Computed values

| crystal | space group | system | method | negative of the reaction energy for H₂O uptake [eV per molecule] | first-step H₂O uptake by mass [%] | negative of the reaction energy for O₂ uptake [eV per molecule] | first-step O₂ uptake by mass [%] |
|---|---|---|---|---|---|---|---|
| orthorhombic Mo₂Ca₃O₇ | #36 | species: H2O O2 | r2SCAN | 1.15 | 3.3 | 6.53 | 7.5 |